RuMoSi in #107 by optB88-vdW -> density of states within about 0.2 eV of the Fermi level 0.622 states/eV per atom, mean Fermi velocity 3.663 10⁵ m/s
NiPt$_{2}$Ge in #69 by r2SCAN meta-GGA (remark: doubtful: the average over energy may be far from the value at the Fermi level itself, and can even change the other way) -> density of states within about 0.2 eV of the Fermi level 0.377 states/eV per atom
PtV$_{3}$Hf$_{2}$ in #166, uniaxially strained by +1.5% along [0001], zero transverse strain by DFT (PBEsol) -> density of states within about 0.2 eV of the Fermi level 0.801 states/eV per atom, energy relative to the unstrained cell 3.498 meV/atom, uniaxial stress, positive in tension 4.745 GPa
Rh$_{3}$Ca$_{2}$As in #166 by DFT (PBEsol) -> density of states within about 0.2 eV of the Fermi level 0.526 states/eV per atom
La$_{2}$CaSe$_{3}$ in #164 by DFT-LDA -> density of states within about 0.2 eV of the Fermi level 0.455 states/eV per atom
Ga$_{5}$N$_{4}$Sb in #44 by optB88-vdW -> density of states within about 0.2 eV of the Fermi level 0.108 states/eV per atom
Ti3Co2Ga in P4/mmm by DFT (PBEsol) -> density of states within about 0.2 eV of the Fermi level 1.034 states/eV per atom, shear modulus (Hill average) 51.30 GPa, Young's modulus (Hill average) 139.1 GPa, elastic constant C11 207.8 GPa, elastic constant C12 149.5 GPa, elastic constant C13 123.4 GPa
Ti$_{4}$CN$_{2}$ in #139, in the Hf$_{4}$CN$_{2}$ lattice by r2SCAN+SOC -> density of states within about 0.2 eV of the Fermi level 0.730 states/eV per atom
CuBa$_{2}$N$_{2}$ in #139 by HSE06 hybrid DFT -> density of states within about 0.2 eV of the Fermi level 0.630 states/eV per atom
ZnRhCuTa in #119 by r2SCAN meta-GGA -> density of states within about 0.2 eV of the Fermi level 0.947 states/eV per atom, mean Fermi velocity 1.856 10⁵ m/s, Drude plasma energy (along c) 2.901 eV, resistivity times mean free path, ρλ (along c) 15.35 10⁻¹⁶ Ω m²
MoTa$_{4}$ in #12 by DFT-LDA -> density of states within about 0.2 eV of the Fermi level 1.074 states/eV per atom
Mg2Rh4GaSi in P4/mmm by WC -> density of states within about 0.2 eV of the Fermi level 0.185 states/eV per atom
Ga4NP2Bi in R3m by r2SCAN meta-GGA -> density of states within about 0.2 eV of the Fermi level 0.160 states/eV per atom
Pt$_{2}$MoSe$_{4}$Te$_{2}$ in #164 by r2SCAN+SOC (remark: doubtful: the run may have ended in a false, metastable or unconverged electronic or spin state) -> density of states within about 0.2 eV of the Fermi level 0.479 states/eV per atom, largest spin moment on one atom 0.093 μB, largest orbital moment on one atom, in size 0.012 μB
AgIrTi$_{2}$ in #123, in the Sc$_{2}$IrAg lattice by LDA+SOC -> density of states within about 0.2 eV of the Fermi level 1.220 states/eV per atom, mean Fermi velocity 2.262 10⁵ m/s
NiPdGe in #129, +1.5% biaxial strain parallel to (110), zero out-of-plane strain by r2SCAN+rVV10 -> density of states within about 0.2 eV of the Fermi level 0.173 states/eV per atom
WRh4 in I4/mmm by r2SCAN meta-GGA -> density of states within about 0.2 eV of the Fermi level 0.973 states/eV per atom
SrAu2Si2 in I4/mmm by DFT (PBEsol) -> density of states within about 0.2 eV of the Fermi level 0.307 states/eV per atom, Drude plasma energy (mean over directions) 5.595 eV, Drude plasma energy (in the basal plane) 5.342 eV, Drude plasma energy (along c) 6.069 eV, resistivity times mean free path, ρλ (mean over directions) 13.99 10⁻¹⁶ Ω m², resistivity times mean free path, ρλ (in the basal plane) 15.30 10⁻¹⁶ Ω m²
NiAu$_{5}$ in #123 by AM05 -> density of states within about 0.2 eV of the Fermi level 0.451 states/eV per atom
YCaSeS in #160 by WC -> density of states within about 0.2 eV of the Fermi level 0.358 states/eV per atom, mean Fermi velocity 6.122 10⁵ m/s
Zn$_{4}$HfMg in #191 by r2SCAN+D3(BJ)-ATM -> density of states within about 0.2 eV of the Fermi level 0.267 states/eV per atom
La$_{2}$OCl in #166 by LAK -> density of states within about 0.2 eV of the Fermi level 0.703 states/eV per atom, mean Fermi velocity 3.544 10⁵ m/s
GaInZn$_{2}$Ag$_{4}$ in #65, under uniaxial strain of +0.75% in the [001] direction by HSE06 hybrid DFT -> density of states within about 0.2 eV of the Fermi level 0.245 states/eV per atom
AsAlNP in #17 by HSE06 hybrid DFT -> density of states within about 0.2 eV of the Fermi level 0.037 states/eV per atom